Computed values

When PbHg3TeSe3 [Cm] is calculated with PBEsol, the E_f is -0.19 eV atom⁻¹.